First-principles data

a free-standing (-201) nanosheet of β-Ga$_2$O$_3$ (C2/m) containing 6 layers of cations (indexed on a 12.2 × 3.0 × 5.8 Å cell, 2×1 supercell, 1 O per face each replaced by 2 Cl, per 45 Å² cell) was studied in r2SCAN+rVV10 (remark: not checked against measurements), where its mean cation q$_{Bader}$ (cation layer 1 from the surface, two-face average) equals 1.92 e, its mean cation q$_{Bader}$ (cation layer 2 from the surface, two-face average) equals 1.93 e and its mean cation q$_{Bader}$ (cation layer 3 from the surface, two-face average) equals 1.95 e.

a vacuum-separated ZrO$_2$ (100) slab containing 6 cation planes and constructed from the cubic structure (space group Fm-3m) (2 H$_2$O(ads) per side per cell, cell area 26 Å²) was studied in r2SCAN+rVV10 (remark: not checked against measurements; the film left that phase as it relaxed, and what it became depends on the search; sensitive to the arrangement of H), where its average cation Bader charge in cation layer 1 (counted from the surface with the higher vacuum level) equals 2.71 e, its average cation Bader charge in cation layer 2 (counted from the surface with the higher vacuum level) equals 2.68 e, its average cation Bader charge in cation layer 3 (counted from the surface with the higher vacuum level) equals 2.69 e, its average cation Bader charge in cation layer 4 (counted from the surface with the higher vacuum level) equals 2.70 e, its average cation Bader charge in cation layer 5 (counted from the surface with the higher vacuum level) equals 2.68 e and its average cation Bader charge in cation layer 6 (counted from the surface with the higher vacuum level) equals 2.72 e.